Task: estimate the HISS result for nitrogen incorporated in place of oxygen in a low-density amorphous InGaZnO₄ network (mass density 5.53 g/cm³) (remark: a learned potential made the glass; not checked against measurements, and a related check on crystals missed; the sites that gave a value needn't be typical).
Answer: standard deviation over sites of the reaction energy of filling the O vacancy (from ½N2, charge 0 when empty and -1 when filled, Fermi level at the conduction band minimum) 0.75 eV and standard deviation over sites of the reaction energy of filling the O vacancy (from ½N2, charge +2 when empty and -1 when filled, Fermi level at the conduction band minimum) 0.92 eV